crystal, space group, system, theory, remark, result
Nb2MoNi, P4/mmm, -, MACE-MPA-0 (machine-learned potential), -, lowest optical phonon frequency at Γ (imaginary shown as negative) 97.36 1/cm
tetragonal TaNbIn, "I4mm, No. 107", -, optB86b-vdW, doubtful: it includes the strain energy of another functional's geometry, formation energy per atom 0.06 eV atom⁻¹
orthorhombic CsKNiCl5, "Imm2, No. 44", -, r2SCAN+rVV10, -, average electron effective mass 2.47 m0
monoclinic FeAuSb4, "P2/m, No. 10", -, PBEsol, -, theoretical E_gap 0.00 eV
HfAgZn, P-6m2, "(11-20) surface, 11.3 Å film", HSEsol+SOC, doubtful: it includes the strain energy of another functional's geometry, surface energy γ 1.78 J/m^2
W6Ni7, R-3m, -, SevenNet-0 (machine-learned potential), -, elastic constant C44 57.16 GPa; polycrystalline Poisson's ratio ν (Hill average) 0.374; aggregate compressional wave velocity VP 5.154 km s⁻¹; transverse acoustic velocity vT in polycrystalline form 2.315 km s⁻¹; θD^el 330.5 K
(0 0 1) monoclinic LiGaSi2O6 surface, "C2/c, No. 15", 9.9 Å thin film, HISS, -, theoretical E_gap 5.09 eV
orthorhombic LaRhNiAl2, "Cmme, No. 67", "Ir_Rh, 1/6 substitution", r2SCAN-L, doubtful: it includes the strain energy of another functional's geometry, substitution energy E_sub -0.07 eV
NiTaO4, I41md, "(100) surface, 9.8 Å film", PBEsol+U, -, magnetic moment 0.17 Bohr magnetons per atom
La3HfBi5, P63/mcm, "Pb substituting for Bi (7-fold site), 10% Pb", r2SCAN, "doubtful: the k-mesh, or the interpolation on it, may be too coarse", a 9.880 Å; c-axis length 6.514 Å
orthorhombic SrMgPd, "Pnma, No. 62", -, PBEsol, without LO-TO splitting, highest-frequency Γ mode without LO–TO splitting 228 1/cm
monoclinic Ti4CN3, "P2/c, No. 13", -, PBEsol, -, lowest optical phonon frequency at Γ (imaginary shown as negative) 184.7 1/cm